DFT results

We ran HSE06 on the hafnium-boron pair ($\mathrm{Hf_{Si}}$–$\mathrm{B_{Si}}$) in β-silicon nitride (most favourable atomic arrangement for each defect charge) (remark: it may have changed its form; not checked against measurements) and found that its E$_{form}$(ε$_{biax}$ = +2%) − E$_{form}$(ε$_{biax}$ = 0), (001) plane, q = -1, E$_{F}$ = E$_{V}$ is -380 meV.